DFT results

We ran r²SCAN on r²SCAN+rVV10 geometries on a surface O atom (bonded to 4 Hf; 2.8 Å below the adsorbate-free surface's top heavy atom) beside reacted SiH(NMe2)3 (split into C4H13N2Si (on Hf and O) and C2H6N (on Hf)) on pristine monoclinic HfO2(001) (coverage 0.95 per nm²) (remark: the surface is metastable, as it has a lower form; other products may be lower) and found that its atoms-in-molecules (AIM) charge on O in the ground state is -1.35 e and its q_Bader(O) with the core hole (hole charge included) is -0.82 e.
We ran r²SCAN on r²SCAN+rVV10 geometries on an O atom (bonded to H and O) of intact adsorbed H2O2 on bare In0.5Ga0.5As(110) (coverage 0.69 per nm²) (remark: the alloy is an ordered stand-in; at best metastable, as a reacted form is lower; less sure, as electrons probably drifted into a level that the hole pulls down) and found that its q_Bader(O) with the core hole (hole charge included) is -0.43 e and its screening electrons gained by the adsorbate with the core hole (Bader count, which overstates charge transfer) is 0.65.
When an O atom (bonded to C; one of 3 alike) of intact adsorbed dicobalt hexacarbonyl tert-butylacetylene on bare monoclinic ZrO2(-111) (coverage 0.75 per nm²) is calculated with r²SCAN on r²SCAN+rVV10 geometries (remark: at best metastable, as a reacted form is lower; less sure, as electrons probably drifted into a level that the hole pulls down), the q_Bader(O) with the core hole (hole charge included) is -0.73 e and the screening electrons gained by the adsorbate with the core hole (Bader count, which overstates charge transfer) is 0.14.
We ran r²SCAN on r²SCAN+rVV10 geometries on a surface O atom (bonded to H, and to Si of the adsorbate; accepting an H bond from N, donating an H bond to O; 0.9 Å above the adsorbate-free surface's top heavy atom) beside reacted SiMe3Cl (split into C3H10OSi (with OH from the slab, with no bond to the surface) and Cl (on Ga)) on GaN(10-10), with one OH on each top Ga and one H on each top N (coverage 1.01 per nm²) (remark: other products may be lower) and found that its atoms-in-molecules (AIM) charge on O in the ground state is -1.52 e and its q_Bader(O) with the core hole (hole charge included) is -0.92 e.
When an O atom (bonded to Mo) of intact adsorbed MoO2Cl2 on surface-hydroxylated anatase TiO2(001) (4.7 OH_t/nm²) (coverage 0.78 per nm²) is calculated with r²SCAN on r²SCAN+rVV10 geometries (remark: the real surface's full reconstruction is left out), the atoms-in-molecules (AIM) charge on O in the ground state is -0.77 e, the q_Bader(O) with the core hole (hole charge included) is -0.51 e and the screening electrons gained by the adsorbate with the core hole (Bader count, which overstates charge transfer) is 0.31.
We ran r²SCAN on r²SCAN+rVV10 geometries on an O atom (bonded to C and Si, and to Al of the surface) of intact adsorbed SiPh(OMe)3 on amorphous Al2O3 with 7.2 OH groups/nm² (coverage 0.45 per nm²) (remark: one small patch, and a learned potential made the glass; the surface is metastable, as it has a lower form) and found that its atoms-in-molecules (AIM) charge on O in the ground state is -1.42 e, its q_Bader(O) with the core hole (hole charge included) is -0.82 e and its screening electrons gained by the adsorbate with the core hole (Bader count, which overstates charge transfer) is 0.10.
When the V_{O}-Li_{Ga} complex in monoclinic Ga2O3 (charge 0, on the O site with 3 Ga at 1.84 to 1.94 Å and the Ga site with 4 O at 1.84 to 1.87 Å) is calculated with r²SCAN, the Bader charge on a single O atom at 3.9 Å from the defect centre is -1.31 e, the Bader charge on a single O atom at 4.0 Å from the defect centre is -1.30 e and the Bader charge on a single O atom at 4.1 Å from the defect centre is -1.30 e.
When an O atom (in C5H7O2; bonded to C, and to In of the surface; one of 2 alike) of reacted acetylacetone (enol) (split into C5H7O2 (on In) and H (on O)) on hydroxylated (111) surface of bixbyite-type In2O3 with a bridging OH coverage of 3.4 nm⁻² (coverage 0.56 per nm²) is calculated with r²SCAN on r²SCAN+rVV10 geometries (remark: other products may be lower), the atoms-in-molecules (AIM) charge on O in the ground state is -1.25 e, the q_Bader(O) with the core hole (hole charge included) is -0.75 e, the screening electrons gained by the adsorbate with the core hole (Bader count, which overstates charge transfer) is 0.20 and the initial-state ΔBE(O 1s) range across like atoms (max − min) is 0.07 eV.
When a surface O atom (bonded to Si, and to W of the adsorbate; 0.1 Å above the adsorbate-free surface's top heavy atom) beside the adsorbed product of the step O-H* + WF6 → O-WF5* + HF on 4H-SiC(0001) surface whose top silicon atoms each carry one chemisorbed OH (coverage 1.02 per nm²) is calculated with r²SCAN on r²SCAN+rVV10 geometries (remark: an idealized termination; the product may have lower forms), the atoms-in-molecules (AIM) charge on O in the ground state is -1.27 e and the q_Bader(O) with the core hole (hole charge included) is -0.80 e.
When an O atom (bonded to Si of the surface; accepting 2 H bonds from N) of reacted O2 (split into O (on Si) and H2NO (with NH2 from the slab, with no bond to the surface)) on (10-10)-oriented β-Si3N4 with surface concentrations of 4.5 × 10¹⁴ NH2/cm² and 4.5 × 10¹⁴ NH/cm² (coverage 0.76 per nm²) is calculated with r²SCAN on r²SCAN+rVV10 geometries (remark: other products may be lower), the atoms-in-molecules (AIM) charge on O in the ground state is -1.19 e.
We ran r²SCAN on r²SCAN+rVV10 geometries on an O atom (in C12H14O3Y; bonded to O and C; one of 2 alike) of the adsorbed product of the step O-Y(MeCp)2* + O3 → O-Y(MeCp)(MeCpO3)* (earlier: Y(MeCp)3 binds at O-H and loses MeCp as MeCpH) on (101)-oriented α-cristobalite SiO2 with a single-silanol surface concentration of 4.9 × 10¹⁴ cm⁻² (coverage 0.61 per nm²) (remark: the product may have lower forms; less sure, as electrons probably drifted into a level that the hole pulls down) and found that its q_Bader(O) with the core hole (hole charge included) is -0.28 e and its screening electrons gained by the adsorbate with the core hole (Bader count, which overstates charge transfer) is 0.07.
When an O atom (in C5H7O2; bonded to C, and to La of the surface) of reacted acetylacetone (enol) (split into C5H7O2 (on La) and H (on O)) on hydroxylated (0001) surface of hexagonal La2O3 with 10.0 OH groups per nm² (coverage 0.83 per nm²) is calculated with r²SCAN on r²SCAN+rVV10 geometries (remark: one of several forms of this termination; the surface is metastable, as it has a lower form; other products may be lower), the atoms-in-molecules (AIM) charge on O in the ground state is -1.24 e.
We ran r²SCAN on the Zn_{Cu}-Zn_{Cu} complex in cuprite (Cu2O) (charge 0, atom: O with 3 Cu at 1.82 to 1.89 Å and 1 Zn at 1.96 Å, 2.0 Å from the defect) and found that its QTAIM atomic charge of O in the ground state is -1.13 e and its defect-induced change in the Bader charge on oxygen is -0.03 e.
When a surface O atom (bonded to 2 Ta, and to Ti of the adsorbate; 2.6 Å below the adsorbate-free surface's top heavy atom) beside the adsorbed product of the step O-Ti(OiPr)3* + H2O → O-Ti(OH)(OiPr)2* + iPrOH (earlier: Ti(OiPr)4 binds at O-H and loses OiPr as iPrOH) on amorphous Ta2O5 with 4.7 OH per nm² (coverage 0.79 per nm²) is calculated with r²SCAN on r²SCAN+rVV10 geometries (remark: one small patch, and a learned potential made the glass; the surface is metastable, as it has a lower form; the product may have lower forms), the atoms-in-molecules (AIM) charge on O in the ground state is -1.18 e and the q_Bader(O) with the core hole (hole charge included) is -0.73 e.
We ran r²SCAN on oxygen on a nitrogen site at a coherent twin boundary on (111) passing through the cation plane in HfN (Fm-3m) and found that its Q_Bader(O), site nearest the fault plane is -1.51 e, its d_min(O–X) at the site nearest the fault plane, X = any neighboring atom is 2.303 Å, its Q_Bader(O), far from the fault is -1.53 e, its distance between O and its closest neighboring atom, far from the fault is 2.358 Å and its relaxation volume at a bulk-like site far from the fault plane is 0.7 Å³.
When an O atom (bonded to W, and to Rh of the surface) of intact adsorbed WOCl4 on bare Rh(111) (coverage 1.01 per nm²) is calculated with r²SCAN on r²SCAN+rVV10 geometries (remark: partly dissociated, with a bond stretched by over 18%; at best metastable, as a reacted form is lower), the atoms-in-molecules (AIM) charge on O in the ground state is -0.84 e, the q_Bader(O) with the core hole (hole charge included) is -0.61 e and the screening electrons gained by the adsorbate with the core hole (Bader count, which overstates charge transfer) is 0.88.